Computed values

- TaNb2VN4 in P3m1: HSE06 hybrid DFT DOS near E$_F$ (about ±0.4 eV) 0.051 states/eV per atom
- ZnNiRh$_4$, (100) thin film, roughly 13 angstroms thick, using the ordered phase's crystallographic axes, outermost nickel atoms replaced by cobalt: HSE12s theoretical E$_g$ 0.0 eV
- Cd$_6$Se$_5$Te in P31m: r2SCAN meta-GGA cell parameter a 7.604 Å, unit cell dimension c 7.169 Å, ρ 5.537 g cm⁻³, average nearest-neighbor distance 2.672 Å, closest atom–atom distance 2.649 Å
- La4Si2Sb in I-42d, Ge substituting for Si, 1 in 8: r2SCAN meta-GGA DOS near E$_F$ (about ±0.4 eV) 0.698 states/eV per atom
- VMo$_3$Se$_3$Te$_5$ in P3m1: PBEsol+DMFT long-time d-shell moment in the paramagnet (maximum over sites) 0.801 Bohr magnetons, maximum short-time (τ = 0) d-shell moment 1.996 Bohr magnetons
- cubic Laves phase Cr$_2$Ti, calcium substitutional on titanium, sublattice concentration 1/8: HSE06 hybrid DFT DOS near E$_F$ (about ±0.4 eV) 0.612 states/eV per atom
- ZnLiCl$_3$ in Cmc2$_1$, 2D form, 2-layer-thick film: r2SCAN+D3(BJ) valence band maximum below the vacuum level 8.1 eV
- CsH$_2$I in Pmmn: HSE06 hybrid DFT strong-absorption onset (α = 10 μm⁻¹) 5.854 eV, optical reflectance for 589 nm light 6.476 %, optical constant n at 589 nm 1.683, Im(ñ) at 589 nm 0.000, optical constant n at 193 nm 2.292, Im(ñ) at 193 nm 0.852
- BiSnInMg (110) surface in P4mm, 12.2-Å-thick slab: r2SCAN meta-GGA average nearest-neighbor distance 3.082 Å, slab thickness between the outermost nuclei 9.740 Å, closest atom–atom distance 2.952 Å
- RuMnSe$_2$ in P$\bar{4}$m2, 2D form, thickness 1 layer: HSE06+D3(BJ) (remark: doubtful) maximum spin magnetic moment on a single atom 3.843 Bohr magnetons
- La2Zn7Ga in P-4m2, neutral La vacancy, 30-atom cell, from the pure elements: SevenNet-0 (machine-learned potential) formation energy 2.9 eV
- Sn$_4$ZnNi$_2$ in C2/m: DFT (PBEsol) DOS near E$_F$ (about ±0.4 eV) 0.381 states/eV per atom